Calculated properties

At the rev-vdW-DF2 level, the reaction Ir(Me-amd)* + O* → Ir* + CH3NC(CH3)(O)NCH3* on Ir(111) (Me-amd: N,N'-dimethylacetamidinate) (remark: the saddle is only one stage's, and another may be higher; DFT didn't follow the whole path) shows a Ir-N distance in the transition state (breaking bond) of 2.05 Å, a C-O distance in the transition state (forming bond) of 2.04 Å, a magnitude of the transition state's imaginary frequency (rigid slab) of 270 cm-1, a net Bader charge on the adsorbate in the transition state of -0.70 e and a zero-point correction to the forward barrier of 0.02 eV.